{"compound": "MoSi2(001) [I4/mmm] on top of KCl(100) [Fm-3m]", "method": "r²SCAN+rVV10", "remark": "this method failed a lab check: work of separation", "work of separation [J m⁻²]": 0.321}
{"compound": "Fm-3m Pt(111) on Fm-3m NiSi2(111)", "method": "r²SCAN+rVV10", "work of separation [J m⁻²]": 4.07, "shortest distance across the interface [Å]": 2.24, "contact potential difference Φ(Pt) − Φ(NiSi2) [eV]": 1.19}
{"compound": "K(100) [Im-3m] on top of La(100) [Fm-3m]", "method": "r²SCAN+rVV10", "work of separation [J m⁻²]": 0.501, "shortest distance across the interface [Å]": 4.21, "contact potential difference Φ(K) − Φ(La) [eV]": -0.591}
{"compound": "MoTe2(001) [P21/m] on top of MgI2(0001) [P-3m1]", "method": "r²SCAN+rVV10", "remark": "this method failed a lab check: work of separation", "work of separation [J m⁻²]": 0.219}